{"compound": "orthorhombic SrPb3O4", "space_group": "Cmmm, No. 65", "method": "DFT (r2SCAN)", "ΔEf [eV atom⁻¹]": -1.52}
{"compound": "W3SnS7Se", "space_group": "P3m1", "method": "DFT-LDA", "ΔEf [eV atom⁻¹]": -0.69}
{"compound": "FeB-type lanthanum monosilicide", "space_group": "Pnma, No. 62", "method": "PBEsol+SOC", "remark": "doubtful: it includes the strain energy of another functional's geometry", "ΔEf [eV atom⁻¹]": -0.77, "measured": "formation enthalpy -130 kJ/mol (298 K)"}
{"compound": "monoclinic InPS", "space_group": "P2_1/m, No. 11", "method": "PET-OMat-S (machine-learned potential)", "ΔEf [eV atom⁻¹]": -0.26}
{"compound": "LiInGeF6", "space_group": "P312", "method": "SCAN+rVV10", "remark": "doubtful: it includes the strain energy of another functional's geometry", "ΔEf [eV atom⁻¹]": -2.66}
{"compound": "tetragonal Rh2BaSb2", "space_group": "I4/mmm, No. 139", "method": "TM", "ΔEf [eV atom⁻¹]": -0.70}
{"compound": "trigonal SnCSi", "space_group": "P-3m1, No. 164", "method": "DFT (PBEsol)", "ΔEf [eV atom⁻¹]": 0.45}
{"compound": "orthorhombic Ru2CaC2", "space_group": "Fddd, No. 70", "method": "r2SCAN+SOC", "ΔEf [eV atom⁻¹]": -0.18}
{"compound": "tetragonal Al2IrMo3Ta2", "space_group": "P4mm, No. 99", "method": "MACE-MPA-0 (machine-learned potential)", "ΔEf [eV atom⁻¹]": -0.25}
{"compound": "trigonal Zn5CdS5Se", "space_group": "P3m1, No. 156", "method": "optB86b-vdW", "ΔEf [eV atom⁻¹]": -0.82}
{"compound": "orthorhombic ordered In0.6Ga0.4P", "space_group": "Imm2, No. 44", "method": "DFT (PBEsol)", "ΔEf [eV atom⁻¹]": -0.27}
{"compound": "cubic MoHf3CN3", "space_group": "Pm-3m, No. 221", "method": "DFT (r2SCAN)", "ΔEf [eV atom⁻¹]": -1.33}
{"compound": "trigonal ZrPt3S5Te3", "space_group": "P3m1, No. 156", "method": "HSE06+D3(BJ)", "remark": "doubtful: it includes the strain energy of another functional's geometry", "ΔEf [eV atom⁻¹]": -0.66}
{"compound": "B2PBi", "space_group": "R3m", "method": "AM05", "ΔEf [eV atom⁻¹]": 0.41}
{"compound": "monoclinic ordered AgBr1.5Cl0.5", "space_group": "Pm, No. 6", "method": "rVV10", "ΔEf [eV atom⁻¹]": -0.51}
{"compound": "FeCo2Pt6Ni3", "space_group": "C2/m", "method": "SevenNet-0 (machine-learned potential)", "ΔEf [eV atom⁻¹]": -0.10}